First-principles data

Ag4 Br1 Cl5 Hg2 [P3m1, no. 156]; DFT (PBE); theoretical density 4.697 g/cm3; mean nearest-neighbor separation 2.662 Å; a 4.421 Å; c-axis lattice parameter 22.76 Å; average first-shell bond length around the Hg site 3.328 Å
Zn6Se5Te [R3]; GLLB-SC; harmonic average of the effective mass of holes over crystal directions 0.325 m₀